1. intermetallic Sc3Zn2Ga in P-3m1, -1.6% biaxial strain in the (0001) plane: PET-OMat-S (machine-learned potential) (remark: without LO-TO splitting) highest zone-center phonon 243 cm-1
2. CuCd2InS4 (copper cadmium indium sulfide) in I-42m: HISS elastic Debye temperature 260.8 K
3. Rh3Sb in I4/mmm: hybrid DFT (HSE06) computed band gap 0.00 eV
4. Zn2TaN3 (zinc tantalum nitride) in Cmc21: MN12-SX computed smallest direct gap 3.620 eV